{"formula": "reaction Zr(N(CH3)2)4(g) + 2 SiH3N(CH3)2(g) → ZrSi2(s) + 6 CH3NCH2(g) + 6 H2(g)", "xc": "r2SCAN+rVV10//rev-vdW-DF2", "remark": "this method missed its lab check, putting depositions too far uphill", "ΔE_rxn (electronic) [eV]": 8.05, "thermodynamic driving force as ΔG of reaction at 200 °C, each gas at 1 bar [eV]": 1.36, "thermodynamic driving force as ΔG of reaction at 300 °C, each gas at 1 bar [eV]": 0.20, "thermodynamic driving force as ΔG of reaction at 400 °C, each gas at 1 bar [eV]": -0.97}
{"formula": "amorphous In-Ga-O with In:Ga = 1:5", "case": "O atom (bonded to 3 Ga; 3.09 Å from the defect) at an O vacancy (charge 0; the missing O was bonded to 3 Ga; nearest metals Ga at 1.5 Å, Ga at 1.7 Å, Ga at 1.9 Å, Ga at 3.6 Å and Ga at 3.6 Å)", "xc": "DFT (r2SCAN)", "remark": "such values missed their lab check; a learned potential made the glass", "¹⁷O quadrupole coupling C_Q (eQV_zz/h) [MHz]": 6.32, "electric-field-gradient (EFG) asymmetry η": 0.09}
{"formula": "bare Pd(111)", "case": "C atom (in C6H18N3Si; bonded to 3 H and N; 3.3 Å above the adsorbate-free surface's top heavy atom) of reacted SiH(NMe2)3 (split into C6H18N3Si (on Pd) and H (on Pd)), coverage 0.95 per nm²", "xc": "r2SCAN ΔSCF on r2SCAN+rVV10 geometries", "remark": "not checked against measurements; other products may be lower", "work-function-corrected C 1s BE shift (adsorbate-free surface Φ added) relative to C coordinated to 3 H and one N in tris(dimethylamino)silane (TDMAS) vapor [eV]": -0.61, "initial-state part of the C 1s shift (relative to C bonded to 3 H and N in gaseous SiH(NMe2)3, after adding the adsorbate-free surface's work function) [eV]": 1.30, "final-state (screening) part of the C 1s shift (relative to C bonded to 3 H and N in gaseous SiH(NMe2)3, after adding the adsorbate-free surface's work function) [eV]": -1.91}
{"formula": "Cu", "sg": "Fm-3m", "case": "gold impurity atom on the (100) facet, (9 -1 1) vicinal without reconstruction, 11.4 Å wide terraces separated by steps running along [011], Au–Au spacing 7.6 Å parallel to the steps", "xc": "RPBE on rescaled PBEsol geometries", "remark": "the same calculation in r2SCAN+rVV10 missed its lab check", "terrace-to-step segregation energy (lowest-energy site on each, positive for enrichment at steps) [eV]": 0.07, "change in step line energy upon Au segregation from the terrace to the step edge [meV/Å]": -9, "log10 of the step-to-terrace site occupancy ratio (most stable site of each, dilute Boltzmann estimate at 25 °C)": 1.1, "log10 of the step-to-terrace site occupancy ratio (most stable site of each, dilute Boltzmann estimate at 200 °C)": 0.7, "log10 of the step-to-terrace site occupancy ratio (most stable site of each, dilute Boltzmann estimate at 400 °C)": 0.5}
{"formula": "clean Si(111)(2×2), adatom–rest-atom model", "case": "surface Si atom (bonded to 4 Si; 1.9 Å below the adsorbate-free surface's top heavy atom; one of 2 alike) beside reacted InMe3 (split into CH3In (on Si) and 2 × CH3 (on Si)), at a coverage of 0.65/nm²", "xc": "HSE06 ΔSCF on r2SCAN+rVV10 geometries", "remark": "its lab check passed, but had no case like this; the real surface's full reconstruction is left out; other products may be lower", "Si 2p3/2 core ionization energy (relative to the vacuum level of the surface with no adsorbate, calibrated using one experimental peak) [eV]": 103.87, "Si 2p3/2 CLS relative to the substrate component [eV]": -0.23}
{"formula": "Ru2Al3", "sg": "I4/mmm", "case": "point defect Ir(Ru), chemical potentials bounded by the elemental phases or spontaneous vacancy formation, competing compounds not considered", "xc": "DFT (r2SCAN)", "remark": "not checked against measurements", "heat of solution of bulk iridium at the Ru-rich limit [eV]": -0.75, "heat of solution of bulk iridium at the Al-rich limit [eV]": -2.67}
{"formula": "vacant O site near the junction of SiO2 with the (001) surface of Si", "case": "depth in Si = 0.3 Å, relative to interface 1", "xc": "HISS", "remark": "one site in one model; one charge is only metastable; includes a wider rearrangement of the stack; its rebonding leaves an atom further out short of a bond; the same calculation in HSE06 missed its lab check", "trap energy ET − EV for the +2/0 transition, referenced to the Si valence band [eV]": -1.30}
{"formula": "Au", "sg": "Fm-3m", "case": "Sc substituting for Au at the (111) coherent twin boundary", "xc": "r2SCAN (VASP)", "remark": "not checked against measurements", "segregation energy at the site closest to the fault plane (negative = bound) [eV]": 0.026, "ΔE_seg (most favorable site near the fault, negative = segregation favored) [eV]": -0.009}
{"formula": "WSe2", "case": "recoiling Se atom, 2H polytype, bonded to 3 W, 150-atom cell at 0 K, at r2SCAN+rVV10's lattice, kicked along [0.7 0.3 -1 0.48], 31° from pointing at a bonded neighbour, on a line that passes 0.9 Å from the Se atom 4.6 Å ahead, one trajectory after a recoil of 67.5 eV", "xc": "r2SCAN molecular dynamics", "elapsed time t at peak PE [fs]": 129.0, "distance between the recoiling atom and its original site at the time of maximum PE [Å]": 6.03, "minimum Se–Se distance reached in the cell [Å]": 1.78, "minimum Se–W pair separation r_min attained in the simulation box [Å]": 1.59, "minimum W–W distance reached in the cell [Å]": 2.06}
{"formula": "intermediate formed when HO2⁻ oxidizes the Si-Ge bond of the SiGe model cluster Si(GeH3)(OH)2-GeH3 in water", "case": "2 further explicit waters, etchant at 1 mol/L, multistep oxidation; at this point: adduct", "xc": "ωB97M-V/SMD//B3LYP-D4", "WBI(Si–Ge_leaving)": 0.71, "charge of the central Si in Knizia's intrinsic atomic orbital scheme [e]": 1.30, "q_IAO(leaving Ge) [e]": -0.01}
{"formula": "Ni2Si", "sg": "Pnma", "case": "interstitial C next to a vacancy of Ni, vacancy on the 4c Ni site whose nearest neighbor is Si at 2.32 Å", "xc": "LAK + defect scattering theory", "remark": "not checked against measurements", "isotropic average of the dilute-limit defect resistivity per at.% [μΩ cm per at.%]": 25.2}
{"formula": "(101)-oriented alpha-cristobalite SiO2 with a silanol number of 4.9 OH/nm2 (all single silanols)", "case": "reaction Ge-O-H* + ZrCl4 → Ge-O-ZrCl3* + HCl (next cycle's ligand exchange; following O-H* + GeCl4 → O-GeCl3* + HCl and then O-GeCl3* + H2O → O-GeCl2(OH)* + HCl and then O-GeCl2(OH)* + H2O → O-GeCl(OH)2* + HCl and then O-GeCl(OH)2* + H2O → O-Ge(OH)3* + HCl; the grafted Ge is bonded to one O of the surface), in-plane supercell area of 1.63 nm²", "xc": "HSE06-D3(BJ)//r2SCAN+rVV10", "post-reaction slab LUMO (vs. vacuum, any volatile product removed) [eV]": -2.66}
{"formula": "ordered Hf0.5Zr0.5O2", "sg": "Pc", "case": "point defect V(Hf), overall spin moment 0 μB when the defect charge is -2, 1 μB when it is -3, metastable arrangement when it is -3", "xc": "DFT (r2SCAN)", "remark": "one charge is never the lowest (negative U)", "mass-weighted displacement ΔQ between charge states -2 and -3 [amu^½ Å]": 5.48, "largest atomic displacement between the -2 and -3 charge states [Å]": 1.02}
{"formula": "amorphous multicomponent oxide with In, Ga and Zn cations in a mole ratio of 10:1:1", "case": "In atom (bonded to 5 O; to 6 O without the defect; 2.35 Å from the defect) at an O vacancy (charge +2; the missing O was bonded to 2 In and 2 Zn; nearest metals Zn at 2.2 Å, In at 2.3 Å, In at 2.5 Å, Zn at 2.5 Å and In at 3.4 Å)", "xc": "DFT (r2SCAN)", "remark": "such values missed their lab check, which had only other elements; a learned potential made the glass", "quadrupole coupling constant C_Q of ¹¹⁵In [MHz]": 246, "electric-field-gradient (EFG) asymmetry η": 0.86}
{"formula": "monoclinic ZrO2", "sg": "P21/c", "case": "Ir on Zr's site, charge -2, spin 1/2, about C1 symmetry, nucleus: Zr with 7 O at 2.06 to 2.29 Å and 1 Ir at 2.83 Å, 2.83 Å from the atom with the most spin", "xc": "r2SCAN on HSE06 geometries", "remark": "hardly checked against measurements for such a metal; this charge is never the stable one; the isotropic part is numerically unsure by about 3 MHz; the isotropic part lacks core polarization; in a test radical the isotropic part was over 25% off the all-electron value", "⁹¹Zr Fermi contact term A_iso [MHz]": 2.44}
{"formula": "[Co(CH2N5)(CH3N5)(OH)(H2O)3]+ (solvent: water)", "case": "octahedral, singlet, ligand bound by 2 ring N, protonated at ring N; ligand, in any protonation state: 5-aminotetrazolate", "xc": "B3LYP-D4/C-PCM with no outer waters", "shortest bond length from Co to the ligand's ring N [Å]": 1.888, "longest bond length from Co to the ligand's ring N [Å]": 1.917, "Co–OH distance [Å]": 1.856, "min. Co–water bond length [Å]": 1.965, "longest Co–OH2 bond length [Å]": 1.982}
{"formula": "Ir(111) covered by a quarter monolayer of fcc-hollow O in a (2×2) structure", "case": "band of the antisymmetric Ru-C stretch of CH bonded to two C and Ru (mixed with the skeletal bend at C bonded to three C and Ru; skeletal bend at CH bonded to two C and Ru; the lower in wavenumber of 2 such; one mode per cell) at the reacting site after the step Ru(EtCp)2 → C14H17Ru* + H* (Ru(EtCp)2 dissociates at a C-H bond of an ethyl's CH3), in-plane cell area of 1.0 nm²", "xc": "rev-vdW-DF2", "remark": "the product may have lower forms", "average interatomic distance in the bonds that stretch [Å]": 2.187}
{"formula": "wurtzite ZnO with Cd on 8.33% of the cation sites", "case": "(0001) film at +1% biaxial strain, one quasi-random Zn44Cd4O48 cell, uniform polarization reversal through the layered hexagonal structure", "xc": "r2SCAN+rVV10", "remark": "not checked against measurements", "barrier height for polarization switching [meV per formula unit]": 192.8, "ΔE between final and initial polarization states, E_final − E_initial, with dopants kept on their original sites [meV per formula unit]": 0.0, "spontaneous polarization Ps (half the switched charge along c) [μC/cm²]": 78.8}
{"formula": "cubic Y2O3", "sg": "Ia-3", "case": "point defect N(O), total spin moment of 1 μB in the +2 charge state and 0 μB in the +1 charge state", "xc": "HISS", "remark": "one charge is never the lowest (negative U); the spin is unsure; such barriers missed their lab check, and real ones can be far lower", "classical electron capture barrier at charge +2 from the configuration coordinate diagram [eV]": 1.37, "nonradiative electron capture barrier in the Marcus approximation, charge state +2 before capture [eV]": 1.02}
{"formula": "NH2/NH-terminated β-Si3N4(0001) (6.0 NH2/nm², 6.0 NH/nm²)", "case": "etch step (*N)2(*NH)SiF + HF(g) → (*N)2SiF2···*NH2 (HF adding across the Si-N back bond (to *NH); biaxially strained by +4%), simulation cell of 1.62 nm²", "xc": "r2SCAN+rVV10", "zero-point energy correction to the barrier relative to the adsorbed reactant [eV]": 0.05}
{"formula": "SrF2", "sg": "Fm-3m", "case": "cleavage on the (111) plane, fluorite-type structure, cut between atomic planes 1.67 Å apart, with F outermost on both sides", "xc": "DFT (r2SCAN)", "normal traction Tn at rigid opening δ = 0.15 Å [GPa]": 5.55, "normal traction Tn at rigid opening δ = 0.3 Å [GPa]": 7.46, "normal traction Tn at rigid opening δ = 0.41 Å [GPa]": 7.82, "normal traction Tn at rigid opening δ = 0.45 Å [GPa]": 7.73, "normal traction Tn at rigid opening δ = 0.6 Å [GPa]": 7.05, "normal traction Tn at rigid opening δ = 0.8 Å [GPa]": 5.81}
{"formula": "a shorted capacitor of polar (Pca21) Hf0.5Zr0.5O2 (001) between CoSi2(110) electrodes", "case": "8 cation planes thick, ordered alloy, fluorite-type CoSi2 strained to fit the film, abrupt single-domain model, polarization counted from cubic fluorite", "xc": "r2SCAN+rVV10", "remark": "this method missed its lab check; includes any change in the interface's bonding", "change in electron barrier height on polarisation reversal (pointing away from the electrode minus towards it) [eV]": -0.42, "λ_eff of the electrode/film interface [Å]": -0.031}
{"formula": "β-Ga2O3", "sg": "C2/m", "case": "F on O's site next to Fe on Ga's site, in its lowest form at each charge", "xc": "DFT (r2SCAN)", "remark": "the supercell may bias an open shell's anisotropy; not checked against measurements", "strain derivative of the defect formation energy, dE_f/dε, for biaxial tension in the (001) plane, q = +1, EF at the VBM [meV/%]": -40, "formation energy strain slope, uniaxial tension ∥ [100], q = +1, EF − E_VBM = 0 [meV/%]": 7}
{"formula": "TiN", "sg": "Fm-3m", "case": "(243) surface, unreconstructed, vicinal to Ti-ended (111), lowest-energy edge termination in PBEsol at midway chemical potentials, whose least coordinated atom is Ti with 3 neighbours, with 1 more N atom per period than the crystal and its terraces would have", "experiment": "TiN (Fm-3m): work function = 3.74 eV", "xc": "RPBE on rescaled PBEsol geometries", "remark": "not checked against measurements", "work function φ [eV]": 3.83}